The (110) face of ZrPtSi in F-43m (6.4 Å thick film) was studied in PBEsol, where its average nearest-neighbor distance equals 2.528 Å, its film thickness (nucleus to nucleus) equals 4.430 Å and its min. internuclear distance equals 2.447 Å. Within PBEsol, the (010) face of Sc3In2N5 in Immm (4.6 Å thick film) is found to have an average nearest-neighbor distance of 2.199 Å, a film thickness (nucleus to nucleus) of 2.377 Å and a min. internuclear distance of 2.141 Å. The (100) face of tetragonal strontium hafnate (11.6 Å thick film) was studied in PBE, where its average nearest-neighbor distance equals 2.129 Å, its film thickness (nucleus to nucleus) equals 10.63 Å and its min. internuclear distance equals 1.938 Å. Within PBE, the (11-20) face of MgCdTe2 in R3m (7.0 Å thick film) is found to have an average nearest-neighbor distance of 2.784 Å, a film thickness (nucleus to nucleus) of 5.049 Å and a min. internuclear distance of 2.755 Å. Within PBEsol, the (111) surface of Cs2SnI6 in Fm-3m (6.7 Å film) is found to have an average nearest-neighbor distance of 3.095 Å, a film thickness (nucleus to nucleus) of 3.320 Å and a min. internuclear distance of 2.872 Å. The (010) face of Sc3Al2N5 in Immm (6.6 Å thick film) was studied in PBE, where its average nearest-neighbor distance equals 2.118 Å, its film thickness (nucleus to nucleus) equals 4.435 Å and its min. internuclear distance equals 2.075 Å. Within r2SCAN+D3(BJ), a nanosheet of IrBr3 (iridium(III) bromide) in C2/m (number of layers: 1) is found to have an average nearest-neighbor distance of 2.494 Å, a thickness t measured between outermost atomic centres of 2.791 Å and a cell parameter a of 6.363 Å. The (001) face of rocksalt tin antimonide (12.4 Å thick film) was studied in PBE, where its average nearest-neighbor distance equals 2.980 Å, its film thickness (nucleus to nucleus) equals 10.21 Å and its min. internuclear distance equals 2.973 Å. The (010) face of GeSiO4 in Cmmm (12.4 Å thick film) was studied in PBE, where its average nearest-neighbor distance equals 1.811 Å, its film thickness (nucleus to nucleus) equals 11.75 Å and its min. internuclear distance equals 1.707 Å. The (11-20) face of VSi3C4 in P3m1 (4.7 Å thick film) was studied in PBE, where its average nearest-neighbor distance equals 1.832 Å, its film thickness (nucleus to nucleus) equals 3.230 Å and its min. internuclear distance equals 1.780 Å. The (010) face of Sc3AlN4 in P21/m (6.2 Å thick film) was studied in PBEsol, where its average nearest-neighbor distance equals 1.992 Å, its film thickness (nucleus to nucleus) equals 4.674 Å and its min. internuclear distance equals 1.883 Å. A nanosheet of Bi4Sb2STe8 in C2/m (number of layers: 1) was studied in r2SCAN+rVV10, where its average nearest-neighbor distance equals 3.019 Å, its thickness t measured between outermost atomic centres equals 7.502 Å, its cell parameter a equals 4.285 Å and its length of lattice vector b equals 22.27 Å. Within PBEsol, a (110) slab of GaBi (gallium bismuthide) (around 13 angstroms thick, outermost bismuth swapped out for arsenic) is found to have an average nearest-neighbor distance of 2.613 Å, a thickness t measured between outermost atomic centres of 11.02 Å and a nearest-neighbour separation between a substitutional atom and the host film of 2.451 Å. The (100) face of beta-Sn-type indium antimonide (14.5 Å thick film) was studied in PBEsol, where its average nearest-neighbor distance equals 2.979 Å, its film thickness (nucleus to nucleus) equals 12.03 Å and its min. internuclear distance equals 2.943 Å. The (010) surface of PtPdSi2 in Pmc21 (12.2 Å film) was studied in PBE, where its average nearest-neighbor distance equals 2.417 Å, its film thickness (nucleus to nucleus) equals 10.93 Å and its min. internuclear distance equals 2.380 Å. A nanosheet of SnSSe in P-3m1 (4L) was studied in PBE+D3(BJ), where its average nearest-neighbor distance equals 2.642 Å, its thickness t measured between outermost atomic centres equals 20.73 Å and its mean interlayer d-spacing equals 5.868 Å. Within LDA, the (10-10) face of Ta2Nb2BC in P-3m1 (5.4 Å thick film) is found to have an average nearest-neighbor distance of 2.229 Å, a film thickness (nucleus to nucleus) of 4.522 Å and a min. internuclear distance of 2.163 Å. The (10-10) surface of Fe2P-type Pt2Ge in P-62m (17.8 Å film) was studied in PBE, where its average nearest-neighbor distance equals 2.508 Å, its film thickness (nucleus to nucleus) equals 15.98 Å and its min. internuclear distance equals 2.391 Å. Within PBE, a (100) film of VO2 (about 9 Å thick, with S for the outermost O) is found to have an average nearest-neighbor distance of 1.923 Å, a thickness t measured between outermost atomic centres of 9.985 Å and a nearest-neighbour separation between a substitutional atom and the host film of 2.268 Å. The (11-20) face of HgZnSSe in P3m1 (6.0 Å thick film) was studied in PBEsol, where its average nearest-neighbor distance equals 2.377 Å, its film thickness (nucleus to nucleus) equals 4.679 Å and its min. internuclear distance equals 2.265 Å. The (11-20) surface of Al5P4As in R3m (7.9 Å film) was studied in PBE, where its average nearest-neighbor distance equals 2.358 Å, its film thickness (nucleus to nucleus) equals 6.653 Å and its min. internuclear distance equals 2.335 Å. Within LDA, the (11-20) surface of MoSiC2 in P63mc (6.1 Å film) is found to have an average nearest-neighbor distance of 1.855 Å, a film thickness (nucleus to nucleus) of 4.887 Å and a min. internuclear distance of 1.778 Å. The (100) face of Ga2AlAs3 in Imm2 (10.0 Å thick film) was studied in r2SCAN, where its average nearest-neighbor distance equals 2.436 Å, its film thickness (nucleus to nucleus) equals 8.472 Å and its min. internuclear distance equals 2.417 Å. Within PBEsol, the (110) face of NaLiCl2 in P4/mmm (10.7 Å thick film) is found to have an average nearest-neighbor distance of 2.576 Å, a film thickness (nucleus to nucleus) of 8.357 Å and a min. internuclear distance of 2.433 Å. The (11-20) surface of NbAlN2 in P-3m1 (7.2 Å film) was studied in LDA, where its average nearest-neighbor distance equals 1.986 Å, its film thickness (nucleus to nucleus) equals 6.251 Å and its min. internuclear distance equals 1.910 Å. Within PBEsol, the (110) face of anatase hafnium oxide (4.2 Å thick film) is found to have an average nearest-neighbor distance of 1.950 Å, a film thickness (nucleus to nucleus) of 2.906 Å and a min. internuclear distance of 1.911 Å. The (11-20) face of Co3Ge2 in P-6m2 (3.9 Å thick film) was studied in PBE, where its average nearest-neighbor distance equals 2.415 Å, its film thickness (nucleus to nucleus) equals 2.415 Å and its min. internuclear distance equals 2.403 Å. Within PBEsol, the (001) face of InGaAlN3 in P21 (4.9 Å thick film) is found to have an average nearest-neighbor distance of 1.869 Å, a film thickness (nucleus to nucleus) of 3.552 Å and a min. internuclear distance of 1.793 Å. A (110) slab of TiAl (titanium aluminide) (thickness ≈ 8 Å, indexed as {100} in the underlying cubic cell, Hg substituted for the outermost Al) was studied in PBE, where its average nearest-neighbor distance equals 2.825 Å, its thickness t measured between outermost atomic centres equals 6.264 Å and its nearest-neighbour separation between a substitutional atom and the host film equals 2.855 Å. Within PBEsol, the (010) face of Ga2AlP2As in Imm2 (7.8 Å thick film) is found to have an average nearest-neighbor distance of 2.354 Å, a film thickness (nucleus to nucleus) of 6.406 Å and a min. internuclear distance of 2.320 Å. Within PBE, the (110) face of Ni3Cu2Al5 in P4/mmm (6.2 Å thick film) is found to have an average nearest-neighbor distance of 2.486 Å, a film thickness (nucleus to nucleus) of 4.290 Å and a min. internuclear distance of 2.413 Å. A sheet of PbSnSe3 in P3m1 (2 layers) was studied in rev-vdW-DF2, where its average nearest-neighbor distance equals 2.800 Å, its thickness t measured between outermost atomic centres equals 17.12 Å and its mean interlayer d-spacing equals 9.908 Å.